First-principles data

Calculations on KSrAuTe (potassium strontium gold telluride) (P4/mmm, No. 123) with r2SCAN+rVV10 yield a density of 5.17 g cm⁻³, an energy above the lowest-energy combination of other phases of 193 meV per atom and a cohesive energy (E_coh) of 3.35 eV per atom.
Calculations on BBO (C2/c, No. 15) with r2SCAN+rVV10 yield a density of 3.84 g cm⁻³, an energy above the lowest-energy combination of other phases of 38 meV per atom and a cohesive energy (E_coh) of 6.66 eV per atom. In experiments on BaB2O4 (R3c), the density is 3.74 g/cm³.
With vdW-DF3-opt2, we obtain for InPO₃ (P2₁, No. 4) a density of 4.07 g cm⁻³ and an energy above the lowest-energy combination of other phases of 92 meV per atom.
Calculations on lanthanum cerate (Fd3̄m, No. 227) with r2SCAN+rVV10 yield a density of 6.42 g cm⁻³, an energy above the lowest-energy combination of other phases of 28 meV per atom and a cohesive energy (E_coh) of 7.10 eV per atom.
With r2SCAN meta-GGA, we obtain for Ti₉C₇Bi₂ (P3̄m1, No. 164) a density of 6.83 g cm⁻³, a cohesive energy (E_coh) of 6.35 eV per atom and a density of states at the Fermi level of 0.43 per eV per atom.
Calculations on Ca₂AgCd₃As₄ (calcium silver cadmium arsenide) (Pm, No. 6) with r2SCAN meta-GGA yield a density of 5.78 g cm⁻³, an energy above the lowest-energy combination of other phases of 40 meV per atom, a cohesive energy (E_coh) of 2.83 eV per atom and a density of states at the Fermi level of 0.27 per eV per atom.
With r2SCAN+U+rVV10, we obtain for triclinic iron vanadate (P1̄, No. 2) a density of 3.68 g cm⁻³ and an energy above the lowest-energy combination of other phases of 6 meV per atom. Experiment gives it a density of 3.6 g/cm³.
With r2SCAN+rVV10, we obtain for MnZn6In16PbSn8Sb32 (P-42m) a density of 5.68 g cm⁻³, an energy above the lowest-energy combination of other phases of 32 meV per atom, a cohesive energy (E_coh) of 2.86 eV per atom and a density of states at the Fermi level of 0.08 per eV per atom.
With r2SCAN+rVV10, we obtain for GeS (P42/n) a density of 3.97 g cm⁻³, an energy above the lowest-energy combination of other phases of 75 meV per atom and a cohesive energy (E_coh) of 3.79 eV per atom. Measurements on GeS (Pnma) find a cohesive energy of 715 kJ/mol, or 3.71 eV per atom (heats of formation). Measurements on GeS (amorphous) find a density of 3.31 g/cm³.
Calculations on intermetallic Y₂Ni₄Al₃ (Cmce, No. 64) with r2SCAN meta-GGA yield a density of 5.81 g cm⁻³, an energy above the lowest-energy combination of other phases of 51 meV per atom, a cohesive energy (E_coh) of 4.74 eV per atom and a density of states at the Fermi level of 0.56 per eV per atom.
With r2SCAN meta-GGA, we obtain for Nd₃MnSi₅ (neodymium manganese silicide) (P6̄2m, No. 189) a density of 5.60 g cm⁻³, an energy above the lowest-energy combination of other phases of 23 meV per atom and a density of states at the Fermi level of 0.35 per eV per atom.
With r2SCAN meta-GGA, we obtain for CdCuLiGeS₄ (Pc, No. 7) a density of 3.85 g cm⁻³, an energy above the lowest-energy combination of other phases of 2 meV per atom and a cohesive energy (E_coh) of 3.54 eV per atom.
With r2SCAN+rVV10, we obtain for K₂NbSe₂ (potassium niobium selenide) (R3m, No. 160) a density of 3.90 g cm⁻³, a cohesive energy (E_coh) of 3.68 eV per atom and a density of states at the Fermi level of 0.119 per eV per atom.
Calculations on Zr5Si3N (P63/mcm) with r2SCAN meta-GGA yield a density of 6.04 g cm⁻³, an energy above the lowest-energy combination of other phases of 0 meV per atom, a cohesive energy (E_coh) of 6.42 eV per atom and a density of states at the Fermi level of 0.36 per eV per atom.
Calculations on Nb₂Ta₂AlLiO₁₂ (C2/m, No. 12) with r2SCAN meta-GGA yield a density of 6.48 g cm⁻³, an energy above the lowest-energy combination of other phases of 35 meV per atom and a cohesive energy (E_coh) of 6.76 eV per atom.
Calculations on Sr₂Li₄SbTe₂Br (P3m1, No. 156) with r2SCAN+rVV10 yield a density of 3.85 g cm⁻³, an energy above the lowest-energy combination of other phases of 121 meV per atom and a cohesive energy (E_coh) of 3.30 eV per atom.